r2SCAN+rVV10 run on a free-standing (210) film of 8 cation layers cut from antipolar orthorhombic (Pbca) ZrO2, indexed on a 10.1 × 5.3 × 5.1 Å cell, with 3 H2O taken up on each face per 74 Å² cell (remark: not checked against measurements) finished: mean bond length in cation layer 1 (counted from the surface, mean of both faces) = 2.105 Å, mean bond length in cation layer 2 (counted from the surface, mean of both faces) = 2.149 Å, mean bond length in cation layer 3 (counted from the surface, mean of both faces) = 2.147 Å, mean bond length in cation layer 4 (counted from the surface, mean of both faces) = 2.151 Å